{"formula": "hexagonal HfPtSi", "sg": "P-62m", "xc": "SevenNet-l3i5 (machine-learned potential)", "ΔEf [eV per atom]": -1.08}
{"formula": "rhombohedral AuAg6", "sg": "R-3m", "case": "at 7.5 GPa", "xc": "PBEsol", "calculated bandgap [eV]": 0.00}
{"formula": "orthorhombic PtZn7Ag", "sg": "Fmm2", "xc": "WC", "calculated bandgap [eV]": 0.00}
{"formula": "Ti2IrPtCu2Al2", "sg": "P-4m2", "xc": "LDA", "electronic DOS in a window of about ±0.2 eV centered on the Fermi energy [states/eV per atom]": 0.646}
{"formula": "tetragonal CsCu2P", "sg": "I4_1/amd", "xc": "MACE-MPA-0 (machine-learned potential)", "ΔEf [eV per atom]": -0.18}
{"formula": "monoclinic C16H12S2", "sg": "P2_1", "xc": "rVV10", "calculated minimum direct energy gap [eV]": 2.599}
{"formula": "rhombohedral Al7PAs2Sb4", "sg": "R3m", "case": "at 6 GPa", "xc": "PBEsol", "cell volume per atom [Å³/atom]": 24.0}
{"formula": "tetragonal HgIrLi2", "sg": "I4/mmm", "xc": "SG4", "remark": "doubtful", "average vF [10⁵ m/s]": 6.199}
{"formula": "trigonal Li2WF6", "sg": "P-31m", "case": "P-31m-ordered, unlike-pair fraction 67%", "xc": "PBEsol", "remark": "doubtful: the average over energy may be far from the value at the Fermi level itself, and can even change the other way", "electronic DOS in a window of about ±0.4 eV centered on the Fermi energy [states/eV per atom]": 0.904}
{"formula": "Nb4Fe5Ge", "sg": "P4/mmm", "xc": "MACE-MPA-0 (machine-learned potential)", "C44 [GPa]": 74.48, "VRH Poisson's ratio": 0.346, "longitudinal wave velocity of the polycrystalline aggregate [km s⁻¹]": 5.541, "transverse sound velocity vt of the polycrystalline aggregate [km s⁻¹]": 2.690, "θD^el [K]": 373.0}
{"formula": "tetragonal AuZn2Ge", "sg": "P4/mmm", "xc": "PBEsol", "remark": "without LO-TO splitting", "maximum zone-center phonon frequency (no LO-TO splitting) [cm-1]": 187}
{"formula": "tetragonal ZnCoS2", "sg": "P-4m2", "case": "at the lattice parameters of ZnCoSe2", "xc": "rVV10", "calculated bandgap [eV]": 0.47}